Calculated properties

According to LDA on r2SCAN+rVV10 geometries, a slab model of the monoclinic ZrO2 (-111) surface (P21/c, free-standing, 6 cation layers) (with 2 H2O taken up on each face, doped with 1 Si for Zr per 44 Å² cell, dopants in the middle layers) (remark: not checked against measurements; sensitive to the arrangement of H) has a magnitude of the change in the vacuum-level step ΔE_vac due to doping of 0.41 eV.
At the r2SCAN+rVV10 level, a slab model of the monoclinic ZrO2 (-111) surface (P21/c, free-standing, 6 cation layers) (with 2 H2O taken up on each face, doped with 1 La for Zr and 1 interstitial H per 44 Å² cell, dopants in the middle layers) (remark: not checked against measurements; sensitive to the arrangement of H) shows a magnitude of the change in the vacuum-level step ΔE_vac due to doping of 0.36 eV.